Calculated properties

When Sr3SbBr3 [Pm-3m] is calculated with DFT (LDA), the me* is 0.39 m_0.
We ran DFT (r2SCAN) on Pd5Ga [No. 189] and found that its free-carrier plasma energy averaged over all directions is 4.479 eV, its ab-plane unscreened plasma frequency is 4.645 eV, its ωp ∥ c is 4.128 eV, its bulk resistivity × MFP, directional mean is 11.57 10⁻¹⁶ Ω m², its ρλ figure of merit for basal-plane transport is 10.03 10⁻¹⁶ Ω m² and its out-of-plane (c-axis) ρλ product is 16.71 10⁻¹⁶ Ω m².
When AuInSb [R-3m] is calculated with DFT-PBEsol, the lowest zone-centre optic mode frequency (negative when imaginary) is 37.92 cm⁻¹.
When Cs2Ga2BrCl5 [No. 1] ((001) plane strained biaxially by -1%) is calculated with DFT-PBEsol, the lowest zone-centre optic mode frequency (negative when imaginary) is 32.66 cm⁻¹, the average high-frequency dielectric constant is 2.871 and the n∞ (orientational average) is 1.694.